Computed values

We ran RPBE//rev-vdW-DF2 on the (213) face of Al3Ta (tantalum trialuminide) (space group I4/mmm, #139) (outer planes as cut: Al/Al/Ta/Al at depths of 0.0/0.4/0.7/1.1 Å, axes: 3.8 × 3.8 × 8.6 Å) (remark: not checked against measurements) and found that its work function is 4.09 eV. In experiments on Al3Ta (phase not stated), the work function is 3 eV (1500 K, approximate).
We ran ωB97M-V//ωB97X-D3(BJ) on F atom loss from gaseous SiFBrI to form SiBrI (remark: not checked against measurements) and found that its bond dissociation energy at 0 K is 4.56 eV.